We ran transition-state theory on rev-vdW-DF2//r2SCAN+rVV10 on a full inhibitor layer of benzaldehyde (bound by benzaldehyde → benzaldehyde*) on amorphous HfO2 with 6.7 OH per nm² (1.19 nm² cell, 0.8 molecules per nm²) (remark: r2SCAN+rVV10 missed its lab check on layers' densities and losses; one more molecule would fit; one patch of a glass that a learned potential made; this layer may not form) and found that its lg(k<sub>des</sub>/s⁻¹), molecular desorption, T = 150 °C is 6.1, its lg(k<sub>des</sub>/s⁻¹), molecular desorption, T = 250 °C is 8.4, its lg(k<sub>des</sub>/s⁻¹), molecular desorption, T = 350 °C is 9.9 and its lg(k<sub>des</sub>/s⁻¹), molecular desorption, T = 450 °C is 11.0.
We ran r2SCAN+rVV10 on the reaction Cl* + H* → HCl(g) (recombinative desorption) at facing atoms of two dimer rows (Ge-Cl and Ge-H) on otherwise hydrogen-terminated Si(001) 2x1 surface (A = 2.36 nm² per surface cell) (remark: a state with two lone dangling bonds may have a lower, spin-polarized form) and found that its zero-point vibrational energy (ZPVE) correction to the reaction energy for forming the separated products is -0.06 eV.
When BO(ads) on Rh(111) is calculated with r2SCAN+rVV10//rev-vdW-DF2 (remark: the same calculation in rev-vdW-DF2 missed its lab check; the slab's lower magnetic state isn't used), the formation energy taking BH<sub>3</sub>(g), H<sub>2</sub>O(g) and H<sub>2</sub>(g) as reference states is -2.13 eV.
When the reaction Zn(C2H5)(acac)* → Zn(acac)* + C2H5* on Ru(0001) (acac: acetylacetonate) is calculated with rev-vdW-DF2, the Zn-C bond length in the transition state (breaking bond) is 2.30 angstrom, the magnitude of the imaginary vibrational wavenumber at the saddle point, slab kept rigid is 140 1/cm, the net adsorbate charge at the transition state from Bader analysis is -0.26 e and the zero-point energy correction to the forward activation energy is -0.03 eV.
We ran LDA on Gd-doped wurtzite Ga<sub>0.75</sub>Sc<sub>0.25</sub>N with Gd on 12.5% of cation sites (zero stress, single Ga<sub>30</sub>Sc<sub>12</sub>Gd<sub>6</sub>N<sub>48</sub> SQS, monodomain state) (remark: the same calculation in r2SCAN+rVV10 missed its lab check) and found that its piezoelectric coefficient d<sub>33</sub> is 21.9 pm/V, its piezoelectric coefficient d<sub>31</sub> is -8.4 pm/V, its piezoelectric coefficient d<sub>15</sub> is -3.9 pm/V and its piezoelectric strain coefficient d33,f of a laterally clamped film, along c is 11.34 pm/V.
We ran LAK on r2SCAN geometries on a Zn atom (bonded to 5 O; 3.78 Å from the defect) at an O vacancy (charge +2; the missing O was bonded to 3 In and 1 Ga; nearest metals Ga at 2.2 Å, In at 2.2 Å, In at 2.3 Å, In at 2.6 Å and Ga at 3.4 Å) in amorphous InGaZnO<sub>4</sub> (a-InGaZnO<sub>4</sub>) (remark: such values missed their lab check; a learned potential made the glass) and found that its ⁶⁷Zn quadrupolar coupling constant C_Q is -12.1 MHz.
We ran transition-state theory on rev-vdW-DF2//r2SCAN+rVV10 on the reaction O-H* + HfCl4 → O-HfCl3* + HCl at a full inhibitor layer of butanal (bound by butanal + H* → C4H9O*; 3.0 per nm²), less one molecule per cell, on hydroxylated monoclinic ZrO2(-111), with 4.5 bridging OH per nm² (1.33 nm² cell, gas at 10 Pa) (remark: not checked against measurements; from a constrained structure, not a true saddle; the true top may be higher; with estimated vibrations) and found that its log10(net TOF / s⁻¹) at 150 °C, without competing reactions is 3.0, its log10(net TOF / s⁻¹) at 250 °C, without competing reactions is 4.1 and its log10(net TOF / s⁻¹) at 350 °C, without competing reactions is 4.1.
When the reaction O-H* + MoO2Cl2 → O-MoO2Cl* + HCl at a full inhibitor layer of trimethoxy(propyl)silane (bound by Si(nPr)(OMe)3 + H* → SiC5H13O2* + CH4O; 2.8 per nm²), less one molecule per cell, on amorphous SiO<sub>2</sub> with 4.1 OH/nm² (1.45 nm² surface unit cell, gas-phase pressure of 10 Pa) is calculated with transition-state theory on HSE06-D3(BJ)//r2SCAN+rVV10 (remark: not checked against measurements; one patch of a glass that a learned potential made; the slab has a lower form; with estimated vibrations), the Arrhenius activation energy for reaction from the adsorbed state (400 °C) is 0.90 eV, the log10 of the rate constant from the adsorbed state in s⁻¹ at 400 °C is 6.5, the log10(k_−1/s⁻¹) for the reverse step at 400 °C is 7.4, the E<sub>a</sub> for desorption of the gaseous product (Arrhenius, 400 °C) is 0.37 eV, the log10 of the first-order rate constant for desorption of the gaseous product in s⁻¹ at 400 °C is 12.6 and the log10 of the reaction probability per surface collision at 400 °C is -4.5.
We ran CCSD(T)//ωB97X-D3(BJ) on dissociative electron capture by gaseous SiFClBr<sub>2</sub> to give SiFBr<sub>2</sub>⁻ and atomic chlorine (remark: not checked against measurements) and found that its E<sub>th</sub> (thermochemical, 0 K) is 1.72 eV.
We ran r²SCAN on interstitial N in Ir [Fm-3m] (at 1 bar N<sub>2</sub>, assuming no compound formation) (remark: this method missed its lab check on heats of solution) and found that its log₁₀ solubility of N (N/host atomic ratio) at 100 °C is -44.7, its log₁₀ solubility of N (N/host atomic ratio) at 400 °C is -26.8 and its log₁₀ solubility of N (N/host atomic ratio) at 800 °C is -18.4.
We ran LDA on TiO<sub>2</sub> in the rutile structure with Mg on 1 of the Ti sites and 1 O site left vacant in 8 formula units (lowest-energy configuration found, (110) film under +2% biaxial strain, space group P1, ideal rutile axes with a ≤ b) (remark: not checked against measurements; for one orientation of the dopants; undoped rutile TiO2 comes out much too soft; includes local shifts around the defects) and found that its average polar displacement of Ti along a is 0.022 angstrom, its average polar displacement of Ti along b is 0.039 angstrom and its average polar shift of Ti in the c direction is 0.095 angstrom.
When a metal-ferroelectric-metal stack of (001)-oriented P4mm BaTiO<sub>3</sub> and Pt(001) electrodes at zero bias (25 cation planes thick, ending in TiO2, fcc Pt strained to fit the film, abrupt single-domain model, planes counted from the interface that the polarization points away from) is calculated with r2SCAN+rVV10 (remark: not checked against measurements), the avg. cation Bader charge, cation plane no. 25 is 2.12 e.